Computed values

TiTaCo6 [P4/mmm] | PBEsol | a: 3.559 Å | c-axis lattice parameter: 7.096 Å | density: 10.76 g cm⁻³ | mean NN distance: 2.498 Å | mean bond length at the Ta site for 12-fold coordination: 2.529 Å